Simulation summary

* Hf2TaNbN4 (P3m1): HSE06 density of states within about 0.2 eV of the Fermi level 0.158 states/eV per atom